Calculated properties

[PBEsol] InGaAlN3 [Cm]: compression modulus = 172 GPa
[PET-MAD-S 1.6+D3(BJ) (machine-learned potential)] InSb3Se2Te4 [Pm]: compression modulus = 31 GPa
[PBEsol] Mg2Cd2SeTe3 [Fmm2]: compression modulus = 41 GPa
[SevenNet-0 (machine-learned potential)] RuMnPtNi [Pmmm]: compression modulus = 198 GPa